Computed values

According to r2SCAN, La2MgPdO6 in #14 has a Debye mean of the sound speeds of 3.72 km/s, a highest sound speed in any direction of 6.45 km/s, a lowest sound speed in any direction of 2.83 km/s, an acoustic impedance of a polycrystal of 41.5 MRayl and a least lattice thermal conductivity at 300 K by Cahill's model of 1.13 W/(m K).
According to r2SCAN, ThOS in P4/nmm has a Debye mean of the sound speeds of 3.12 km/s, a highest sound speed in any direction of 5.42 km/s, a lowest sound speed in any direction of 2.53 km/s, an acoustic impedance of a polycrystal of 45.1 MRayl and a least lattice thermal conductivity at 300 K by Cahill's model of 0.80 W/(m K).